Simulation summary

rhombohedral InAl4N2Sb3 (space group R3m)
functional: PET-OMat-S (machine-learned potential)
elastic constant C11: -43.64 GPa
elastic constant C12: 158.2 GPa
elastic constant C13: 43.00 GPa
elastic constant C33: 129.1 GPa
elastic constant C44: 20.72 GPa

tetragonal Mg4As2O (space group I4/mmm)
functional: MS-PBEl
formation energy: -1.18 eV per atom

Be3Zn2S5 (space group R3m)
functional: PET-OMat-S (machine-learned potential)
formation energy: -0.92 eV per atom

tetragonal TaNbGe (space group I4mm)
functional: r²SCAN
density: 11.25 g/cm³
mean distance to the nearest neighbour: 2.818 Å
lattice constant a: 3.430 Å
lattice constant c: 8.692 Å
mean distance from the Ge site to its 10 nearest neighbours: 2.837 Å

cubic Pd7Sb (space group Fm-3m)
functional: MACE-MPA-0 (machine-learned potential)
bulk modulus: 151 GPa

triclinic In2P2S2TeSe5 (space group P1)
functional: GGA-PBEsol
longitudinal speed of sound in a polycrystal: 2.782 km/s
transverse speed of sound in a polycrystal: 1.561 km/s
elastic Debye temperature: 171.8 K

γ-MgH2 (space group Pbcn), started as Pbcn
functional: SCAN
remark: doubtful: it includes the strain energy of another functional's geometry
energy relative to the rutile structure: 2.05 meV/atom

Ba2TiPtO6 (space group Fm-3m)
functional: DFT-LDA
volume: 12.3 Å³ per atom